Calculated properties

| Crystal | Case | Method | Remark | Result |
|---|---|---|---|---|
| GaAs (F-43m) with N on 6.25% of the As sites (1.4×10²¹ cm⁻³) | periodic array of neutral dopants, at the undoped r2SCAN lattice, no spin-orbit coupling | LAK on r2SCAN geometries | not checked against measurements | dopant scattering potential for electrons (rms matrix element times cell volume, between states 1.11 Å⁻¹ apart and 0.41 eV from the band edge) 120 eV Å³ |
| α-aluminum(III) oxide | Al-site Sb, net magnetization 0 μB (q = +2), 1 μB (q = +1) | HSE06 | one charge is never the lowest (negative U); such values missed their lab check | relaxation energy (charge +2, from the geometry of charge +1) 1.85 eV; Huang Rhys factor (charge +2, from the geometry of charge +1) 32; effective phonon energy (charge +2, along the +2/+1 configuration coordinate) 51 meV; relaxation energy (charge +1, from the geometry of charge +2) 1.97 eV; Huang Rhys factor (charge +1, from the geometry of charge +2) 35; effective phonon energy (charge +1, along the +2/+1 configuration coordinate) 50 meV |
| Ti2TlC MAX phase | relaxed using the r2SCAN functional | r2SCAN + spin-orbit coupling + Boltzmann transport with a constant relaxation time | the same calculation in r2SCAN missed its lab check on Hall coefficients for a constant mean free path; so anisotropic that a polycrystal's value can lie far from the mean | ordinary weak-field Hall coefficient at 295 K (negative if electron-like) (field along a) 1.48 ×10⁻¹⁰ m³/C; ordinary weak-field Hall coefficient at 295 K (negative if electron-like) (field along c) 2.04 ×10⁻¹⁰ m³/C; ordinary weak-field Hall coefficient at 295 K (negative if electron-like) (averaged over directions) 1.67 ×10⁻¹⁰ m³/C |
| amorphous InGaZnO4 (cooled at 270 K/ps) | O vacancy (charge +1; the missing O was bonded to 1 In and 2 Zn; nearest metals Zn at 1.7 Å, In at 1.9 Å, Zn at 2.3 Å, In at 3.3 Å and Zn at 3.3 Å) | LAK on r2SCAN geometries | not checked against measurements; a learned potential made the glass; it may ionize in a larger cell; this form is never the stable one in HSE06 | standard deviation of the whole ESR pattern from In, Ga and H hyperfine splittings 410.5 mT; standard deviation of the whole ESR pattern from In, Ga and H hyperfine splittings (without the nucleus that adds most) 15.8 mT; participation ratio of the spin (as a share of a cell of about 170 atoms) 0.041 |